Computed values

KSi (space group P-43n); r²SCAN; mass per unit volume: 1.78 g/cc; decomposition energy (negative if stable): -124 meV per atom; E_coh: 2.90 eV per atom
K2SrWO5 (space group Fmm2, #42); r²SCAN; mass per unit volume: 4.48 g/cc; E_coh: 5.30 eV per atom
Ce2ThO5 (space group R-3m, #166); r²SCAN; mass per unit volume: 8.01 g/cc; decomposition energy (negative if stable): 23 meV per atom; E_coh: 7.35 eV per atom
SrAu3Ga2 (space group P6/mmm, #191); r²SCAN; mass per unit volume: 10.96 g/cc; decomposition energy (negative if stable): 85 meV per atom; electronic density of states at the Fermi level N(EF): 0.41 per eV per atom
ZrMn4P2 (space group Cmmm); r²SCAN; mass per unit volume: 6.68 g/cc; decomposition energy (negative if stable): 150 meV per atom; E_coh: 4.20 eV per atom; electronic density of states at the Fermi level N(EF): 0.35 per eV per atom
Cs5LiS3 (space group Pm, #6); r²SCAN; mass per unit volume: 3.88 g/cc; E_coh: 2.74 eV per atom
Ca2FeO3 (space group C2/m, #12); r2SCAN+U; mass per unit volume: 4.09 g/cc
Ca5CdSn3 (space group R-3m); GGA-PBEsol; mass per unit volume: 4.16 g/cc; electronic density of states at the Fermi level N(EF): 0.74 per eV per atom